Q: What does r2SCAN meta-GGA give for ordered ZnTe$_{0.75}$Se$_{0.25}$ (space group Cm, No. 8)?
A: The isotropic Poisson ratio (VRH) is 0.245, the longitudinal sound velocity v$_l$ (polycrystalline) is 2.437 km s⁻¹, the transverse sound velocity v$_t$ of the polycrystalline aggregate is 1.416 km s⁻¹ and the Θ$_D$ (elastic) is 149.6 K.

Task: estimate the PET-OMat-S (machine-learned potential) result for ZrNbW$_2$N$_4$ (space group Pmm2, No. 25).
Answer: K$_0$ 331 GPa